Computed values

tetragonal rutile tin dioxide, antimony dopant on a tin site neighboring a zinc dopant on a tin site, charge +1, spin 1, about C1 symmetry, nucleus: Sn with 6 O at 2.00 to 2.16 Å, 2.16 Å from the atom with the most spin, mean of 2 alike | DD-PBE0 on HSE06 geometries (remark: the isotropic part lacks core polarization) | isotropic ¹¹⁹Sn hyperfine coupling a: 66.4 MHz | axial ¹¹⁹Sn hyperfine coupling b (A∥ = a + 2b): 3.12 MHz